Within r2SCAN, tetragonal AgCd2Zn [P4mm] is found to have a volumetric mass density of 9.036 g/cm^3, a mean NN distance of 2.806 Å, an a of 3.136 Å, a length of lattice vector c of 7.440 Å and an average Cd-site bond length (first coordination sphere) of 3.053 Å.
Within HSE06, orthorhombic ordered Mg0.25Zn0.75Se [Pmm2] is found to have an electron effective mass of 0.15 mₑ.